DFT results

Crystal  Symmetry  System  Functional  Result
Bi1 Cu7 O12  Im3̄  V_Cu⁰ (6-fold site), 40-atom cell  HISS  density of states within about 0.4 eV of the Fermi energy 0.132 states/eV per atom
Ca1 Fe1 P2 Ru1  I4̄m2  -  r²SCAN  a 3.929 Å; cell length c 9.907 Å
Ga2 Pt2 Rh1(101̄0) surface  P3̄m1  10.7 Å film  mTASK  computed VBM–CBM gap 0.0 eV
Ag4 Se5 Sn1  I4/m  Ag_Sn⁰, 40-atom cell  r²SCAN  density of states within about 0.4 eV of the Fermi energy 0.435 states/eV per atom
Mn1 Na2 O6 Te1  R3  Fe_Mn, 1 in 4  r2SCAN+rVV10  total magnetization of the cell 13 μB; maximum local spin moment 3.406 μB
Ba2 Ga3 Pt2 Sn1  P1  -  N12  computed VBM–CBM gap 0.0 eV
Al2 Ga2 Rh1 Ru3 Ta4  Imm2  -  HISS  computed VBM–CBM gap 0.0 eV
C1 Hf1 N1 Ta1  P3m1  O_C, 1 in 9  HSE  density of states within about 0.4 eV of the Fermi energy 0.208 states/eV per atom